Computed values

a-In-Zn-O (cation ratio In:Zn = 1:5), Zn atom (bonded to 4 O; 3.94 Å from the defect) at an O vacancy holding one H (charge +1; as H on metal; the missing O was bonded to 3 In; nearest metals In at 2.1 Å, In at 2.2 Å, In at 2.9 Å, In at 3.5 Å and Zn at 3.6 Å) by LAK on r²SCAN geometries (remark: such values missed their lab check; a learned potential made the glass) => nuclear quadrupole coupling constant C_Q of ⁶⁷Zn -16.9 MHz
tetragonal BaTiO3(001) film (space group P4mm) between two short-circuited SrO-terminated SrMoO3(001) electrodes, tFE = 17 cation layers, TiO2-terminated, cubic perovskite SrMoO3 strained to the FE lattice, sharp interfaces, single domain by r²SCAN+rVV10 (remark: not checked against measurements; carriers spilled into the film in r2SCAN+rVV10, so barriers and fields reflect a pinned band edge, not the interface) => through-thickness electric field in the film (positive along P, negative against it) -1.5 MV/cm
bare, unpassivated (0001) surface of the α polymorph of Al2O3, Cl atom (bonded to Si; one of 2 alike) of intact adsorbed SiHCl3, coverage = 0.73/nm2 by PBEsol ΔSCF on r²SCAN+rVV10 geometries (remark: its lab check passed, but had no case like this; at best metastable, as a reacted form is lower; a bond of the surface opens) => binding energy Eb of the chlorine 2p3/2 level with respect to the vacuum level of the surface without adsorbates (calibrated to one measured line) 205.06 eV
GaEt3 adsorbed on bare Mo(110), coverage 0.89 per nm², intact by r²SCAN+rVV10 (remark: at best metastable, as a reacted form is lower in r2SCAN+rVV10) => shortest Ga-Mo bond length between adsorbate and surface 2.69 Å, shortest C-Mo bond length between adsorbate and surface 2.60 Å, shortest H-Mo bond length between adsorbate and surface 2.08 Å, largest Ga-C bond length change upon adsorption 0.065 Å, largest C-H bond length change upon adsorption 0.045 Å
monoclinic HfO2 (P21/c), Mn on Hf's site, net spin 4 μB at charge -1 and 5 μB at charge -2 by r2SCAN (remark: such energies were too low in their lab check) => vertical emission energy for radiative capture of an electron by the defect in charge state -1 0.76 eV, vertical photoionization energy for electron emission from charge state -2 3.36 eV
a-Ta2O5 with a surface OH coverage of 4.7 per nm², reaction O-H* + Mo(NtBu)2(NMe2)2 → O-Mo(NtBu)2(NMe2)* + HNMe2 (Mo(NtBu)2(NMe2)2 = bis(tert-butylimido)bis(dimethylamido)molybdenum), surface cell area 1.27 nm², p = 10 Pa by transition-state theory on optB88-vdW//r²SCAN+rVV10 (remark: r2SCAN+rVV10 missed its lab check on sticking probabilities; a lower, reacted state exists; an upper limit; crowded by its periodic images; no saddle was found; one patch of a glass that a learned potential made; the slab has a lower form) => base-10 logarithm of the per-site net rate in s⁻¹ at 150 °C, assuming no competing reactions 4.2, base-10 logarithm of the per-site net rate in s⁻¹ at 250 °C, assuming no competing reactions 4.1, base-10 logarithm of the per-site net rate in s⁻¹ at 350 °C, assuming no competing reactions 4.1, base-10 logarithm of the per-site net rate in s⁻¹ at 450 °C, assuming no competing reactions 4.0
melt-quenched amorphous InGaZnO4 (quench rate 270 K/ps), O atom (bonded to 2 Ga and 1 Zn; to 2 Ga and 2 Zn without the defect; 3.54 Å from the defect) at an O vacancy (charge +2; the missing O was bonded to 1 In and 2 Zn; nearest metals Zn at 2.6 Å, Zn at 2.7 Å, In at 3.1 Å, Zn at 3.5 Å and Ga at 3.6 Å) by r2SCAN (remark: not checked against measurements; a learned potential made the glass; includes a lasting rearrangement of the glass; without the cell's charged background, about 0.2 eV higher per unit of positive charge; with the core hole its sign may differ) => initial-state ΔBE(O 1s) vs. the O mean in the defect-free film 0.07 eV, initial-state O 1s core-level binding energy shift relative to the same atom in the defect-free structure 0.05 eV
dissociative (e,2e) ionization of gas-phase YCl3(PH3) to PH3⁺ and neutral YCl3 by r²SCAN-D4//ωB97X-D3(BJ) (remark: not checked against measurements) => thermochemical threshold Eth(0 K) 10.51 eV
amorphous phase of In-Ga-Zn-O with 1:1:4 cation stoichiometry, O atom (bonded to 1 In and 2 Ga; 2.99 Å from the defect) at interstitial H (charge -1; as a hydroxyl; nearest metals Ga at 2.5 Å, In at 2.5 Å, In at 2.6 Å, In at 2.7 Å and Zn at 2.8 Å) by r2SCAN (remark: not checked against measurements; a learned potential made the glass; it may ionize in a larger cell; metals trap two of the electrons, and in HSE06 such forms are almost never as stable as charge +1; includes a lasting rearrangement of the glass; without the cell's charged background, about 0.2 eV higher per unit of positive charge; with the core hole its sign may differ) => initial-state ΔBE(O 1s) vs. the O mean in the defect-free film 0.28 eV, initial-state O 1s core-level binding energy shift relative to the same atom in the defect-free structure 0.02 eV
α-cristobalite SiO2(101) with a surface OCH3 density of 4.9 nm⁻², reaction OMe* + BuSH → SBu* + MeOH (BuSH = butanethiol), 1.63 nm² surface unit cell by HSE06-D3(BJ)//r²SCAN+rVV10 (remark: not checked against measurements) => reaction energy with the products still adsorbed, referenced to the separated reactants -0.11 eV, energy of the separated products relative to the separated reactants 0.26 eV, E_des of the gaseous product 0.38 eV
reaction Ta(NH3)Cp(CO)* → Ta(NH2)Cp(CO)* + H* on N-terminated ε-TaN(10-11) by harmonic transition-state theory on r²SCAN+rVV10//rev-vdW-DF2 (remark: the same calculation in rev-vdW-DF2 missed its lab check on barriers; the barrier may be far too high, as the path may not begin at the reactant's lowest pose) => log10 of the forward rate constant in s⁻¹ at 200 °C 3.1, log10 of the forward rate constant in s⁻¹ at 300 °C 4.9, log10 of the forward rate constant in s⁻¹ at 400 °C 6.2, log₁₀(k_−1/s⁻¹), reverse step, per site with θ = 1 for each reacting adsorbate, T = 300 °C -8.5
Cu3Al (Pmmn, #59), complex of one Cu atom on an Al site and one Al vacancy, a < b setting by RPBE (remark: the same calculation in r2SCAN missed its lab check on diffusion in compounds; its lowest form is Cu vacancy plus 2 × Cu on Al's site; a lower path may exist) => migration energy Em (∥ c) 0.86 eV, Q∥c (formation plus migration), stoichiometric crystal at 300 °C 2.33 eV, migration barrier along the c axis relative to the lowest metastable state on the path 0.75 eV, transition-state energy for migration along the c axis, referenced to the unreconstructed defect 0.76 eV
zinc blende SiGe, Y dopant on a Si site (Y_Si), atomically ordered alloy, net magnetization 0 μB/cell (q = +1), 1 μB/cell (q = 0) by r2SCAN => ΔQ (+1/0) 9.53 amu^½ Å, largest atom displacement on changing charge state, +1/0 0.70 Å
gas-phase EI fragmentation RhOI2 + e⁻ → [RhOI]⁺ + I + 2e⁻ by PBE0-D3(BJ)//ωB97X-D3(BJ) (remark: not checked against measurements; includes a large, rough spin-orbit shift; a ground state's spin is unsure) => thermochemical threshold Eth(0 K) 11.09 eV
gaseous MoOCl(NEtMe)⁻, doublet, anion of: chloro(ethylmethylamido)oxomolybdenum by B2GP-PLYP-D3(BJ)//ωB97X-D3(BJ) => electronic energy of the quartet relative to the doublet 0.29 eV
gas-phase reaction SnMe3(NHMe) → SnHMe3 + HN=CH2 by PBE0-D3(BJ) (remark: not checked against measurements) => ΔH(298 K) of reaction 113.3 kJ/mol, entropy of reaction at 298 K and 1 bar 141 J/(mol K)